Computed values

Compound & Symmetry & System & Theory & Remark & Result \\
\hline
TiSi & - & (100) film, about 7 Å thick, with Hf for the outermost Ti & PBEsol & - & average DOS within approximately ±0.2 eV of the Fermi level 0.516 states/eV per atom \\
MoSiO$_{4}$ & Cmmm & (100)-oriented surface, 6.3 Å film & PBE & - & surface energy σ 0.79 J/m^2 \\
C54-titanium disilicide & - & (001)-oriented surface, 10.6 Å film & PBE & doubtful: it includes the strain energy of another functional's geometry & surface energy σ 1.87 J/m^2 \\
CdMnTe$_{2}$ & P$\bar{3}$m1 & (10$\bar{1}$0)-oriented surface, 11.0 Å film & PBEsol & not the ground state & work function 4.90 eV \\